At the PBEsol level, CsClF6 (R-3) shows an elastic stiffness constant C33 of 29.25 GPa, an elastic stiffness constant C44 of 2.98 GPa, a ν (Hill average) of 0.290, a longitudinal sound velocity vl (polycrystalline) of 2.254 km/s, an isotropic aggregate VS of 1.227 km/s and a Debye temperature from elastic constants of 156.3 K.

According to PBEsol, MoSiSb (P4/nmm) has an elastic stiffness constant C33 of 182.5 GPa, an elastic stiffness constant C44 of 96.21 GPa, an intraband plasma frequency ωp (isotropic average) of 3.573 eV, a basal-plane Drude plasma energy ħω_p of 3.851 eV, an unscreened plasma frequency along c of 2.940 eV and a directionally averaged resistivity–mean free path product of 13.98 10⁻¹⁶ Ω m².